Calculated properties

DFT-LDA run on monoclinic AlPO4(001) (P21), 4.5 Å film (remark: doubtful: it includes the strain energy of another functional's geometry) finished: surface energy = 0.55 J/m^2